InSbSe in Pm, monoclinic (temp. 600 K) was studied in r²SCAN+rVV10, where its frequency at 50% cumulative lattice thermal conductivity for 100 nm grains equals 36 cm⁻¹ and its frequency at 90% cumulative lattice thermal conductivity for 100 nm grains equals 73 cm⁻¹.

BaP₂SrZn in Cmc2₁ (temperature: 300 K) was studied in r²SCAN+rVV10, where its frequency at 50% cumulative lattice thermal conductivity for 100 nm grains equals 51 cm⁻¹ and its frequency at 90% cumulative lattice thermal conductivity for 100 nm grains equals 149 cm⁻¹.

Cu<sub>2</sub>CoSiO<sub>5</sub> in C2/m, monoclinic (temp. 300 K) was studied in r²SCAN+U, where its frequency at 50% cumulative lattice thermal conductivity for 100 nm grains equals 66 cm⁻¹ and its frequency at 90% cumulative lattice thermal conductivity for 100 nm grains equals 252 cm⁻¹.

Within r²SCAN+rVV10, Ba5CaTe6 in C2/m (at 600 K) is found to have a frequency at 50% cumulative lattice thermal conductivity for 100 nm grains of 43 cm⁻¹ and a frequency at 90% cumulative lattice thermal conductivity for 100 nm grains of 77 cm⁻¹.

GeSi2S6 in C2/c (at 600 K) was studied in r²SCAN, where its frequency at 50% cumulative lattice thermal conductivity for 100 nm grains equals 49 cm⁻¹ and its frequency at 90% cumulative lattice thermal conductivity for 100 nm grains equals 165 cm⁻¹.

MgSb<sub>2</sub>F<sub>12</sub> in P-1, triclinic (temp. 300 K) was studied in r²SCAN+rVV10, where its frequency at 50% cumulative lattice thermal conductivity for 100 nm grains equals 52 cm⁻¹ and its frequency at 90% cumulative lattice thermal conductivity for 100 nm grains equals 244 cm⁻¹.

Within r²SCAN, CuZn(SO<sub>4</sub>)<sub>2</sub> in P2<sub>1</sub>/c, monoclinic (temp. 300 K) is found to have a frequency at 50% cumulative lattice thermal conductivity for 100 nm grains of 70 cm⁻¹ and a frequency at 90% cumulative lattice thermal conductivity for 100 nm grains of 202 cm⁻¹.

Within r²SCAN+U, Sr<sub>6</sub>Co<sub>5</sub>O<sub>15</sub> in C2, monoclinic (temp. 600 K) is found to have a frequency at 50% cumulative lattice thermal conductivity for 100 nm grains of 81 cm⁻¹ and a frequency at 90% cumulative lattice thermal conductivity for 100 nm grains of 357 cm⁻¹.

Within r²SCAN, AuCrS2 in R-3m (at 600 K) is found to have a frequency at 50% cumulative lattice thermal conductivity for 100 nm grains of 102 cm⁻¹ and a frequency at 90% cumulative lattice thermal conductivity for 100 nm grains of 222 cm⁻¹.

BaCa<sub>2</sub>V<sub>2</sub>O<sub>8</sub> in R-3, rhombohedral (temp. 300 K) was studied in r²SCAN, where its frequency at 50% cumulative lattice thermal conductivity for 100 nm grains equals 94 cm⁻¹ and its frequency at 90% cumulative lattice thermal conductivity for 100 nm grains equals 406 cm⁻¹.

Within r²SCAN, pseudowollastonite-type BaGeO<sub>3</sub> (temp. 300 K) is found to have a frequency at 50% cumulative lattice thermal conductivity for 100 nm grains of 48 cm⁻¹ and a frequency at 90% cumulative lattice thermal conductivity for 100 nm grains of 130 cm⁻¹.

Rb<sub>3</sub>AuSi<sub>4</sub> in Pmmn, orthorhombic (temp. 300 K) was studied in r²SCAN, where its frequency at 50% cumulative lattice thermal conductivity for 100 nm grains equals 33 cm⁻¹ and its frequency at 90% cumulative lattice thermal conductivity for 100 nm grains equals 92 cm⁻¹.

Within r²SCAN+rVV10, Cu₂MgSiTe₄ in I-42m (temperature: 300 K) is found to have a frequency at 50% cumulative lattice thermal conductivity for 100 nm grains of 44 cm⁻¹ and a frequency at 90% cumulative lattice thermal conductivity for 100 nm grains of 97 cm⁻¹.

LiBaSb in P6<sub>3</sub>/mmc, hexagonal (temp. 600 K) was studied in r²SCAN+rVV10, where its frequency at 50% cumulative lattice thermal conductivity for 100 nm grains equals 54 cm⁻¹ and its frequency at 90% cumulative lattice thermal conductivity for 100 nm grains equals 87 cm⁻¹.

Within r²SCAN+rVV10, Te<sub>2</sub>SeO<sub>7</sub> in Pmn2<sub>1</sub>, orthorhombic (temp. 300 K) is found to have a frequency at 50% cumulative lattice thermal conductivity for 100 nm grains of 45 cm⁻¹ and a frequency at 90% cumulative lattice thermal conductivity for 100 nm grains of 247 cm⁻¹.

Within r²SCAN+rVV10, L-SbOF (temp. 300 K) is found to have a frequency at 50% cumulative lattice thermal conductivity for 100 nm grains of 73 cm⁻¹ and a frequency at 90% cumulative lattice thermal conductivity for 100 nm grains of 446 cm⁻¹.

Cu(AsF<sub>6</sub>)<sub>2</sub> in P-1, triclinic (temp. 300 K) was studied in r²SCAN+rVV10, where its frequency at 50% cumulative lattice thermal conductivity for 100 nm grains equals 53 cm⁻¹ and its frequency at 90% cumulative lattice thermal conductivity for 100 nm grains equals 315 cm⁻¹.

Ca<sub>2</sub>SnVO<sub>6</sub> in P2<sub>1</sub>/c, monoclinic (temp. 600 K) was studied in r²SCAN+U, where its frequency at 50% cumulative lattice thermal conductivity for 100 nm grains equals 92 cm⁻¹ and its frequency at 90% cumulative lattice thermal conductivity for 100 nm grains equals 285 cm⁻¹.

Zr3Ni4Bi2Sb2 in I-42m (at 300 K) was studied in r²SCAN, where its frequency at 50% cumulative lattice thermal conductivity for 100 nm grains equals 65 cm⁻¹ and its frequency at 90% cumulative lattice thermal conductivity for 100 nm grains equals 145 cm⁻¹.

ZrTe5 in Cmcm (at 300 K) was studied in r²SCAN+rVV10, where its frequency at 50% cumulative lattice thermal conductivity for 100 nm grains equals 43 cm⁻¹ and its frequency at 90% cumulative lattice thermal conductivity for 100 nm grains equals 105 cm⁻¹.

Within r²SCAN, EuBi<sub>2</sub>O<sub>4</sub>I in P4/mmm, tetragonal (temp. 300 K) is found to have a frequency at 50% cumulative lattice thermal conductivity for 100 nm grains of 74 cm⁻¹ and a frequency at 90% cumulative lattice thermal conductivity for 100 nm grains of 304 cm⁻¹.

Within r²SCAN, tetragonal PdO in P42/mmc (at 600 K) is found to have a frequency at 50% cumulative lattice thermal conductivity for 100 nm grains of 130 cm⁻¹ and a frequency at 90% cumulative lattice thermal conductivity for 100 nm grains of 237 cm⁻¹.

Within r²SCAN, L21 Fe<sub>2</sub>TaAl (temp. 300 K) is found to have a frequency at 50% cumulative lattice thermal conductivity for 100 nm grains of 125 cm⁻¹ and a frequency at 90% cumulative lattice thermal conductivity for 100 nm grains of 277 cm⁻¹.

Within r²SCAN+U, MnP<sub>2</sub>O<sub>7</sub> in P2<sub>1</sub>, monoclinic (temp. 300 K) is found to have a frequency at 50% cumulative lattice thermal conductivity for 100 nm grains of 100 cm⁻¹ and a frequency at 90% cumulative lattice thermal conductivity for 100 nm grains of 307 cm⁻¹.